Relaxed structures from a DFT study of the etch step *NbOF + *F → NbOF2(g) (the Nb is an adatom, and takes F from the terrace) on Nb(110) with 7.3 F per nm² on its terrace

They can include metastable forms and reference structures, such as a clean host or a free molecule. Learned potentials proposed many of the starting structures, and made any amorphous part.

A slab (F8Nb64), relaxed in r2SCAN+rVV10 with the first 32 atoms held:
72
Lattice="11.4108 0 0 -3.8036 10.7582 0 0 0 22.5" pbc="T T F"
Nb 0.951 1.345 6
Nb 3.804 1.345 6
Nb 6.656 1.345 6
Nb 9.509 1.345 6
Nb 0 4.034 6
Nb 2.853 4.034 6
Nb 5.705 4.034 6
Nb 8.558 4.034 6
Nb -0.951 6.724 6
Nb 1.902 6.724 6
Nb 4.755 6.724 6
Nb 7.607 6.724 6
Nb -1.902 9.413 6
Nb 0.951 9.413 6
Nb 3.804 9.413 6
Nb 6.656 9.413 6
Nb 0 0 8.329
Nb 2.853 0 8.329
Nb 5.705 0 8.329
Nb 8.558 0 8.329
Nb -0.951 2.69 8.329
Nb 1.902 2.69 8.329
Nb 4.755 2.69 8.329
Nb 7.607 2.69 8.329
Nb -1.902 5.379 8.329
Nb 0.951 5.379 8.329
Nb 3.804 5.379 8.329
Nb 6.656 5.379 8.329
Nb -2.853 8.069 8.329
Nb 0 8.069 8.329
Nb 2.853 8.069 8.329
Nb 5.705 8.069 8.329
Nb -0.011 4.033 10.644
Nb 2.847 4.035 10.631
Nb 5.673 4.058 10.634
Nb -0.929 6.701 10.638
Nb 1.93 6.704 10.623
Nb 4.752 6.73 10.631
Nb 0.981 9.4 10.64
Nb 3.802 9.424 10.643
Nb 0.957 1.343 10.686
Nb 3.813 1.356 10.691
Nb 6.637 1.373 10.681
Nb 9.488 1.359 10.701
Nb 8.525 4.043 10.68
Nb 7.599 6.712 10.691
Nb -1.857 9.382 10.666
Nb 6.66 9.409 10.687
Nb 0.156 7.958 12.837
Nb -1.867 5.31 12.949
Nb 0.954 5.32 12.875
Nb 3.757 5.412 12.859
Nb 2.91 8.087 12.875
Nb -3.715 10.696 12.944
Nb 1.978 10.749 12.95
Nb 8.532 0.016 12.959
Nb 1.828 2.693 12.964
Nb 10.436 2.709 12.959
Nb 4.656 2.763 12.977
Nb 7.518 2.753 12.999
Nb 6.555 5.447 12.977
Nb -2.696 7.978 12.958
Nb 5.68 8.138 12.964
Nb -0.812 10.641 12.957
F 0.38 1.648 14.324
F 3.227 1.636 14.313
F 8.956 1.736 14.325
F 8.03 4.52 14.349
F 7.142 7.17 14.314
F -2.373 9.75 14.35
F 6.18 9.851 14.325
F 6.023 1.682 14.35
